First-principles data

vdW-DF-cx run on MgTe in Cmc21, As substituting for Te, under +1.5% of biaxial strain in the (10-10) plane, 1 in 16 finished: M_tot per cell = 0.997 μ_B, maximum site-projected spin moment = 0.475 μ_B
optB88-vdW run on CuAu-ordered Ga0.5Al0.5N in P-4m2, neutral N vacancy defect, periodic cell with 32 atoms finished: M_tot per cell = 0.957 μ_B, maximum site-projected spin moment = 0.207 μ_B
HSE run on rhombohedral ordered Sn0.5Ge0.25Si0.25 in R3m, neutral Ge vacancy defect, periodic cell with 28 atoms finished: M_tot per cell = 0.000 μ_B, maximum site-projected spin moment = 0.193 μ_B
r²SCAN run on triclinic In3N13Sc6Si2Y6 in P1, two widely spaced dopants (remark: doubtful) finished: M_tot per cell = 0.471 μ_B, maximum site-projected spin moment = 0.241 μ_B
WC run on trigonal As4Ga5InP2 in P3m1, neutral Ga vacancy defect (site 2 of 5), periodic cell with 36 atoms (remark: doubtful) finished: M_tot per cell = 0.000 μ_B, maximum site-projected spin moment = 0.000 μ_B
LDA run on wurtzite ZnO in P63mc, As substituting for O, 1 in 18 finished: M_tot per cell = 0.976 μ_B, maximum site-projected spin moment = 0.413 μ_B
PBE+D3(BJ) run on trigonal MoSe3TeW in P3m1, neutral W vacancy defect, periodic cell with 24 atoms (remark: doubtful: the moment doesn't fit the electron count, so bands are partly filled on this k-mesh) finished: M_tot per cell = 1.704 μ_B, maximum site-projected spin moment = 0.230 μ_B
WC run on trigonal AlAsGaP in P3m1, neutral As self-interstitial, periodic cell with 36 atoms (remark: doubtful) finished: M_tot per cell = 0.181 μ_B, maximum site-projected spin moment = 0.029 μ_B
GGA-PBEsol run on rhombohedral ordered InP0.5As0.5 in R3m, neutral In vacancy defect (next to 1 As and 3 P), periodic cell with 28 atoms (remark: doubtful: the moment doesn't fit the electron count, so bands are partly filled on this k-mesh) finished: M_tot per cell = 1.795 μ_B, maximum site-projected spin moment = 0.117 μ_B
GGA-PBE run on rhombohedral CdInO4Sc in R3m, neutral Cd vacancy defect, periodic cell with 49 atoms finished: M_tot per cell = 2 μ_B, maximum site-projected spin moment = 0.464 μ_B
PBE+D3(BJ) run on trigonal Ga3InSe2Te2 in P3m1, neutral In antisite on the Te site (next to 3 Ga), periodic cell with 32 atoms (remark: doubtful) finished: M_tot per cell = 0.333 μ_B, maximum site-projected spin moment = 0.035 μ_B
BLYP run on chalcopyrite magnesium silicon arsenide, neutral Mg antisite on the Si site, periodic cell with 32 atoms (remark: doubtful: the moment doesn't fit the electron count, so bands are partly filled on this k-mesh) finished: M_tot per cell = 1.16 μ_B, maximum site-projected spin moment = 0.132 μ_B
GGA-PBEsol run on rhombohedral ordered In0.5Al0.5N in R-3m, neutral In vacancy defect, biaxially strained by -0.5% in the (0001) plane (ordered-cell indices), supercell of 28 atoms (remark: doubtful: the moment doesn't fit the electron count, so bands are partly filled on this k-mesh) finished: M_tot per cell = 0.630 μ_B, maximum site-projected spin moment = 0.047 μ_B
PBE+D3(BJ) run on Bi2S3Sb2Te3, Br-on-S substitution (next to 3 Sb) in a sheet, 1 in every 6 substituted (remark: doubtful) finished: M_tot per cell = 0.000 μ_B, maximum site-projected spin moment = 0.000 μ_B
r²SCAN run on rhombohedral BBe2CsF2O3 in R32, Cl-on-O substitution, 1 in every 12 substituted finished: M_tot per cell = 1 μ_B, maximum site-projected spin moment = 0.141 μ_B
r2SCAN+rVV10 run on rutile germanium oxide in P42/mnm, Fe-on-Ge substitution, 1 in every 8 substituted finished: M_tot per cell = 2 μ_B, maximum site-projected spin moment = 1.732 μ_B